LC-ωPBE-D3(BJ)/SMD//B3LYP-D4 run on Si-O bond cleavage of cluster Si(CH2OH)(OH)2-OSiH3 (modelling a low-k film or a silane monolayer) by aqueous HF, plus 3 explicit H2O, etchant conc. 1 M, proceeding associatively (remark: this method missed its lab check) finished: relative Gibbs energy of the post-reaction complex (25 °C, separated reactants as zero) = 17.2 kJ mol⁻¹